Simulation summary

PBEsol gives Ba2 Ni1 Pd1 Sb2 (P-6m2) an E_form of -0.7 eV atom⁻¹.